{"formula": "Si dangling bond back-bonded to three Si atoms near the interface of a Si(001)/SiO2/ZrO2 stack", "case": "0.6 Å below the upper SiO2/Si(001) interface (interface 1), in the Si", "xc": "TASK", "remark": "one site in one model; shallow levels aren't counted", "equilibrium charge state at E_F = E_VBM of Si [e]": 0.00, "q(E_F = E_C), Si [e]": -1}
{"formula": "O vacancy near the interface of Hf0.5Zr0.5O2/SiO2 on Si(001)", "case": "2.3 Å into the amorphous SiO2 from interface 3, the second interface of SiO2 with Hf0.5Zr0.5O2, at a site bonded to 2 Si", "xc": "HSE", "remark": "one site in one model; shallow levels aren't counted; includes a wider rearrangement of the stack", "equilibrium charge state at E_F = E_VBM of Si [e]": 2, "q(E_F = E_C), Si [e]": 0.00}